Simulation summary

When a (010)-oriented orthorhombic NiY surface (Cmcm) (no spin) is calculated with r2SCAN meta-GGA, the work function is 2.72 eV. We ran r2SCAN meta-GGA on triclinic Bi<sub>7</sub>Ba<sub>5</sub>O<sub>18</sub> (P1) and found that its formation energy is -1.84 eV per atom. When Y9Al (Cmmm) is calculated with r2SCAN meta-GGA, the shear modulus is 29 GPa and the Young's modulus is 70 GPa. We ran r2SCAN meta-GGA on orthorhombic TaCaNaKAs<sub>3</sub> (Pnma) and found that its density is 4.48 g/cm³, its energy above competing phases is 61 meV/atom and its cohesive energy is 3.70 eV/atom. When a neutral vacant O site (Va<sub>O</sub>) in monoclinic V<sub>7</sub>BiBa<sub>12</sub>O<sub>32</sub> (Cm) (O-rich) is calculated with r2SCAN meta-GGA, the formation energy is 0.37 eV. When tetragonal SnMoTa (P4/nmm) is calculated with r2SCAN meta-GGA, the formation energy is 0.13 eV per atom. When orthorhombic Zn<sub>2</sub>N<sub>4</sub> (Pna2<sub>1</sub>) is calculated with r2SCAN meta-GGA, the net magnetic moment is 0.00 μB per atom. When La2AuSb4 (P-4m2) is calculated with r2SCAN meta-GGA, the density is 7.79 g/cm³, the energy above competing phases is 24 meV/atom, the cohesive energy is 4.01 eV/atom and the states at Fermi level is 0.43 per eV per atom. We ran r2SCAN meta-GGA on rhombohedral ScLuO<sub>2</sub> (R-3m) and found that its bulk modulus is 131 GPa. When rhombohedral CaSb<sub>2</sub>Br<sub>2</sub> (R-3m) is calculated with vdW-DF3-opt2, the formation energy is -1.20 eV per atom. When cubic AuCa<sub>2</sub>Sb (Fm-3m) is calculated with r2SCAN meta-GGA, the formation energy is -1.02 eV per atom. When trigonal Sc<sub>2</sub>LiNaTe<sub>4</sub> (P3m1) is calculated with r²SCAN+rVV10, the formation energy is -1.36 eV per atom. We ran HSE06 hybrid DFT on Ba2Ag2NiO2Se2 (I4/mmm) and found that its calculated band gap is 1.51 eV. When a (01-12)-oriented trigonal WV<sub>2</sub> surface (P-3m1) is calculated with r2SCAN meta-GGA, the surface energy is 3.04 J/m². We ran DFT (PBEsol) on orthorhombic Sc<sub>3</sub>As<sub>2</sub>Se (Immm) and found that its density is 5.10 g/cm³, its energy above competing phases is -3 meV/atom and its states at Fermi level is 0.29 per eV per atom. When cubic Na<sub>6</sub>O<sub>9</sub>S<sub>2</sub> (Fm-3m) is calculated with r²SCAN+rVV10, the hole self-trapping energy is 0.86 eV and the depth of the self-trapped hole's level is 1.81 eV. We ran r2SCAN meta-GGA on orthorhombic Bi<sub>4</sub>Rh<sub>3</sub>Ni<sub>3</sub>Y<sub>6</sub>Sb<sub>2</sub> (Pmm2) and found that its bulk modulus is 94 GPa. We ran r2SCAN meta-GGA on K4Ta2Se9 (P-1) and found that its density is 4.25 g/cm³ and its cohesive energy is 3.88 eV/atom. We ran r2SCAN meta-GGA on trigonal HfMgN<sub>2</sub> (P3m1) and found that its formation energy is -1.57 eV per atom. When tetragonal InNaSe<sub>2</sub> (I4<sub>1</sub>/amd) is calculated with r²SCAN+rVV10, the formation energy is -0.96 eV per atom. When hexagonal Li<sub>2</sub>H<sub>3</sub>IO<sub>6</sub> (P6<sub>3</sub>) is calculated with HSE06 hybrid DFT, the calculated band gap is 4.61 eV. When tetragonal HfLi<sub>2</sub>Cs<sub>2</sub>S<sub>4</sub> (P4<sub>2</sub>/mcm) is calculated with r2SCAN meta-GGA, the density is 3.75 g/cm³ and the cohesive energy is 4.17 eV/atom. We ran HSE06 with spin-orbit coupling where it matters, at 300 K on trigonal BaGe<sub>4</sub>O<sub>9</sub> (P321) and found that its density-of-states mass of the electrons in HSE06 is 0.38 mₑ. We ran DD-r²SCANH with spin-orbit coupling on tetragonal HfSiO<sub>4</sub> (I4<sub>1</sub>/amd) and found that its calculated band gap is 8.62 eV. In experiments on HfSiO4 (amorphous), the band gap is 6.0 eV. We ran a search for hops corrected in HSE06 (with a learned potential, which alone relaxed some or all structures) on orthorhombic PtNi<sub>4</sub>O<sub>6</sub> (Fddd) (ion: Cu, by: interstitial, directions: 1) and found that its migration barrier for interstitial Cu along the easiest path, by HSE06 is 1.55 eV. We ran r2SCAN meta-GGA on Ba2SrLaRu2Nb2O12 (P42/nnm) and found that its shear modulus is 70 GPa and its Young's modulus is 187 GPa. When orthorhombic GaHgS<sub>2</sub>Cl (Cmc2<sub>1</sub>) is calculated with HSE06 hybrid DFT, the calculated band gap is 2.22 eV. When AlMgGd3Si3O10N2 (I41/a, no. 88) is calculated with r2SCAN meta-GGA, the density is 5.95 g/cm³, the energy above competing phases is 54 meV/atom and the cohesive energy is 6.50 eV/atom. We ran r2SCAN meta-GGA on hexagonal GaAuMg (P-62m) and found that its shear modulus is 34 GPa and its Young's modulus is 90 GPa. We ran r2SCAN meta-GGA on a (130)-oriented monoclinic Ti<sub>2</sub>GeSi<sub>3</sub> surface (C2) and found that its adsorption energy of whole H2O in r2SCAN is -1.12 eV. When triclinic La<sub>2</sub>TeO<sub>6</sub> (P1) is calculated with derived from HSE06, and from the study of self-trapping (r²SCAN, with the carrier's self-interaction removed), with any spin-orbit correction, the calculated band gap, with any spin-orbit shift, less the depth of the self-trapped electron's level is 2.07 eV. We ran r2SCAN meta-GGA on tetragonal W<sub>2</sub>B (I4/mcm) and found that its shear modulus is 168 GPa and its Young's modulus is 435 GPa.